DFT results

ordered Ba₀.₅Sr₀.₅Te (P4/mmm, No. 123), at 1 GPa; DFT (PBEsol); long-wavelength refractive index n∞ averaged over polarisation directions 2.532
Ba1 Se3 (Pc, No. 7); DFT (PBEsol); direction-averaged hole mass mh (harmonic mean) 0.175 mₑ
HfTaTi2N4 (Pmm2); LDA (VWN); density of electronic states g(E) within roughly 0.2 eV on either side of the Fermi level 0.435 states/eV per atom
Ta1 W3 (R3̄m, No. 166); revTPSS; density of electronic states g(E) within roughly 0.4 eV on either side of the Fermi level 0.400 states/eV per atom
Mn2 Sc1 Si2 (I4/mmm, No. 139), in the unit cell of ErMn₂Si₂; DFT (LDA); net magnetization 0.7 μB per atom
NiCu8 (I4/mmm); DFT (r2SCAN) (remark: without LO-TO splitting); ω_max(Γ) 238 1/cm
Ba10InGa (I4/mmm); DFT (PBEsol); longitudinal sound velocity vl (polycrystalline) 2.180 km/s; polycrystalline shear wave velocity 1.309 km/s; Debye temperature derived from elastic moduli 117.1 K
Mo1 S1 Te1 (P6̄m2, No. 187); rVV10 (remark: without LO-TO splitting); ω_max(Γ) 407 1/cm
Ta2TiRh9 (P-3m1); r2SCAN+rVV10; cell volume per atom 14 Å³ per atom
Nb1 Pt4 (I4/m, No. 87); DFT (PBEsol); density of electronic states g(E) within roughly 0.2 eV on either side of the Fermi level 1.010 states/eV per atom; GH 105.3 GPa; Young's modulus E in the Hill approximation 280.8 GPa; second-order elastic constant C11 401.3 GPa; second-order elastic constant C12 205.8 GPa; second-order elastic constant C13 229.0 GPa
ordered BaHf₀.₅Ti₀.₅RhP₂ (C222, No. 21); DFT (LDA); density of electronic states g(E) within roughly 0.2 eV on either side of the Fermi level 0.413 states/eV per atom
C2 N3 Ti2 W3 (P3m1, No. 156); hybrid DFT (HSE06); theoretical electronic band gap 0.0 eV
Cu4 Ga2 Ni1 Pt5 (C2/m, No. 12); BEEF-vdW; density of electronic states g(E) within roughly 0.4 eV on either side of the Fermi level 0.477 states/eV per atom; enthalpy of mixing ΔH_mix from the Cmmm end members Ni₃Cu₂Ga and Pt₃Cu₂Ga -1.943 meV atom⁻¹
NaFePb2O6 (R3); optPBE-vdW; density of electronic states g(E) within roughly 0.2 eV on either side of the Fermi level 0.483 states/eV per atom; degree of spin polarisation around EF -40.38 %; largest single-site spin moment (m_max) 1.651 μB
Al1 As3 In5 Sb3 (P3m1, No. 156); DFT (r2SCAN); ΔHf -0.3 eV atom⁻¹
ordered Hf₀.₅Ti₀.₅Ga (P4/mmm, No. 123); DFT (r2SCAN); product of resistivity and electron mean free path in the ab plane 8.684 10⁻¹⁶ Ω m²; c-axis resistivity scaling figure of merit (ρ0λ) 12.47 10⁻¹⁶ Ω m²
S5 Se1 Te1 Zn7 (Cm, No. 8); DFT (PBEsol); B0 71 GPa
Ba1 O6 Sb1 Sc1 Sr1 (Cm, No. 8); DFT (PBEsol); highest Γ-point phonon frequency of the simulation cell 754.5 1/cm
C1 N5 Ti5 V1 (P3m1, No. 156); DFT (LDA); density of electronic states g(E) within roughly 0.4 eV on either side of the Fermi level 0.449 states/eV per atom
C2 Li1 O2 (C2/m, No. 12), (010) biaxial strain, ε = -1%; HISS; theoretical minimum direct band gap 4.787 eV; strain energy 0.716 meV atom⁻¹; mean in-plane stress (negative in compression) -1.044 GPa
K1 Li1 Te1 (P4/nmm, No. 129); DFT (PBEsol) (remark: without LO-TO splitting); ω_max(Γ) 337 1/cm
Ag1 Cu1 Hf1 Mg1 Te4 (I4̄, No. 82); DFT (PBEsol) (remark: doubtful); direction-averaged hole mass mh (harmonic mean) 2.461 mₑ
ordered Cd₀.₇₅Mg₀.₂₅S (Amm2, No. 38); DFT (PBEsol); lowest zone-center optical phonon frequency (negative if imaginary) 41.62 1/cm; lattice thermal conductivity at room temperature, averaged over x, y and z 8.569 W m⁻¹ K⁻¹; directionally averaged lattice thermal conductivity at room temperature without isotope scattering 8.835 W m⁻¹ K⁻¹
ε-Ti₂N; DFT (PBEsol); lowest zone-center optical phonon frequency (negative if imaginary) 78.64 1/cm